First-principles data

Within PBEsol ΔSCF on r²SCAN+rVV10 geometries, a surface Ga atom (bonded to 3 O, and to F of the adsorbate; 0.1 Å below the adsorbate-free surface's top heavy atom) beside reacted hexafluorobutadiene (split into F (on Ga) and C4F5 (on Ga and O)) on pristine (010) facet of β-phase Ga2O3 (coverage 0.73 per nm²) (remark: its lab check passed, but had no case like this; the surface is metastable, as it has a lower form; other products may be lower) is found to have a ΔE_B(Ga 2p3/2) relative to the substrate line of 0.09 eV.